First-principles data

scalar-relativistic r2SCAN run on isolated neutral N–Ga atom pair, Φ = V/V_C, with V_C the bare-nucleus Coulomb repulsion, lowest electronic state found (remark: not checked against measurements) finished: ratio of the interatomic potential to the unscreened nuclear Coulomb repulsion at 0.4 Å = 0.110, ratio of the interatomic potential to the unscreened nuclear Coulomb repulsion at 0.45 Å = 0.0868, ratio of the interatomic potential to the unscreened nuclear Coulomb repulsion at 0.5 Å = 0.0689, ratio of the interatomic potential to the unscreened nuclear Coulomb repulsion at 0.6 Å = 0.0448, ratio of the interatomic potential to the unscreened nuclear Coulomb repulsion at 0.7 Å = 0.0302, ratio of the interatomic potential to the unscreened nuclear Coulomb repulsion at 0.8 Å = 0.0207
r2SCAN+rVV10//rev-vdW-DF2 run on SiI3N(CH3)2 surface species on an MoSi2(112) slab (tetragonal, Si-terminated) (remark: the same calculation in rev-vdW-DF2 missed its lab check on binding energies) finished: adsorption Gibbs free energy ΔG_ads(T, p) at T = 200 °C and p = 10 Pa, harmonic approximation = 0.33 eV, adsorption Gibbs free energy ΔG_ads(T, p) at T = 300 °C and p = 10 Pa, harmonic approximation = 0.64 eV, adsorption Gibbs free energy ΔG_ads(T, p) at T = 400 °C and p = 10 Pa, harmonic approximation = 0.95 eV
PBE0-D3(BJ) run on gaseous Zr(CF3)Cl3 finished: μ = 1.82 D, ε_HOMO = -8.95 eV, calculated ε_LUMO − ε_HOMO = 5.84 eV, ZPVE = 43.2 kJ/mol, absolute entropy at 298 K (standard state) = 438 J/(mol K), calculated harmonic wavenumber of the strongest IR absorption band = 1086 cm^-1
RPBE//rev-vdW-DF2 run on cyclo[BBB]* ring opening to BBB* over Rh(111) (remark: not checked against measurements) finished: reaction energy with each species adsorbed separately = -0.88 eV